Simulation summary

[r2SCAN+rVV10] Al₂Ru₃Si₃ (P4̄n2, No. 118): volume per atom = 13.7 Å3/atom
[r2SCAN] Zn₂Cu₂₁Pt₁₂La (R3̄, No. 148): volume per atom = 13.5 Å3/atom
[r2SCAN] LaAcCoAlO6 (R3), (11-20) surface, no spin: surface energy per unit area = 1.63 J/m2
[r2SCAN] Ga₁₈GdB₅N₂₄ (P1, No. 1): mass density = 5.89 g/cc, E_compound − E_competing phases = 215 meV/atom, crystal binding energy relative to isolated atoms = 4.83 eV per atom